According to r2SCAN, Hf3Ge2 (P4/mbm) (uniaxial [110] strain of +1.2%) has a lattice constant a of 7.150 Å, a c of 3.685 Å, a density ρ of 12.00 g/cm3, a ⟨dNN⟩ of 2.709 Å, a minimum distance from Hf to its nearest neighbors of 2.722 Å and a maximum distance from Hf to its first-shell neighbors of 2.849 Å. Experiment gives unstrained Hf3Ge2 (U3Si2 type, P4/mbm) a = 7.06, c = 3.72 Å. At the PBE+D3(BJ) level, NbPt3S6Se2 (P2/m) (biaxial ε∥ = -1%, (100) plane) shows a lattice constant a of 5.231 Å, a length of lattice vector b of 3.531 Å, a c of 12.07 Å, a density ρ of 7.662 g/cm3, a ⟨dNN⟩ of 2.427 Å and a minimum distance from Nb to its nearest neighbors of 2.449 Å.